Simulation summary

compound, space group, case, theory, remark, result
Ga₄Ca, "I4/mmm, No. 139", in the unit cell of BaGa₄, vdW-DF, -, calculated energy gap 0.0 eV
ordered Hf₀.₅Zr₀.₅Pd₂, "F4̄3m, No. 216", -, MACE-MPA-0 (machine-learned potential), without LO-TO splitting, highest optical phonon frequency at Γ 314 1/cm